| crystal | symmetry | functional | result |
|---|---|---|---|
| C30H22N2 | P-1, No. 2 | r²SCAN+rVV10 | electron effective mass m* 6.10 m_e |
| LiTl2VCl5 | Cmc2_1, No. 36 | r²SCAN+U+rVV10 | vanadium site moment 2.50 Bohr magnetons |
| Ga4SnS7 | Pmn2_1, No. 31 | r2SCAN | compression modulus 27 GPa |
| LaPd4Ga6 | P-6m2 | r2SCAN | mean atoms-in-molecules (AIM) charge on La 1.60 e; mean atoms-in-molecules (AIM) charge on Pd -0.87 e; mean atoms-in-molecules (AIM) charge on Ga 0.32 e |